Computed values

ordered YSc1.5Al0.5N3(010) surface [#12], film thickness 9.7 Å | B3LYP | IP: 3.40 eV
CuAl4 [I4/m], (001) surface, 3.9 Å film | PBE | near-Fermi-level density of states (DOS, window half-width ≈ 0.2 eV): 0.818 states/eV per atom
Sc2AlIn3N6 [#1] | PBE | formation energy referenced to the Cc phases of ScIn2N3 and ScAl2N3: 21.95 meV atom⁻¹
wurtzite AlN(10-10) surface, film thickness 10.8 Å | PBEsol+D3(BJ) | IP: 5.69 eV; vs measured: AlN (P63mc): ionisation energy 9.5 eV (air-exposed epitaxial film, unchanged after sputter and anneal, synchrotron ARUPS)
Sn2Si3C2Ge3 [Cm] | PBE | near-Fermi-level density of states (DOS, window half-width ≈ 0.4 eV): 0.165 states/eV per atom
NaPb [P4/mmm], (110) surface, 4.8 Å film | PBE+SOC | near-Fermi-level density of states (DOS, window half-width ≈ 0.2 eV): 0.533 states/eV per atom
MoSeS [#164], neutral Mo vacancy defect (next to 6 Se), 36-atom supercell, elemental reference states | r2SCAN+D3(BJ) | E_form: 5.73 eV
HfZrCN [#160], neutral Zr vacancy defect, 28-atom supercell | r2SCAN+rVV10 | near-Fermi-level density of states (DOS, window half-width ≈ 0.4 eV): 0.149 states/eV per atom
B20 RhSi(001) surface [#198], film thickness 4.7 Å | HSE06 | E_vac − EF: 4.80 eV
InBNAs(11-20) surface [#160], film thickness 6.9 Å | PBE | conduction band minimum below the vacuum level: 4.35 eV
SiO2(110) surface [#82], film thickness 12.5 Å | r2SCAN (remark: doubtful: it includes the strain energy of another functional's geometry) | surface energy per unit area: 1.79 J m⁻²; vs measured: SiO2 (phase not stated): mean surface energy 0.307 J/m² (silica)
B1 VC(001) surface, film thickness 6.2 Å | r2SCAN | E_vac − EF: 4.06 eV; vs measured: VC (Fm-3m): work function 3.85 eV (298 K)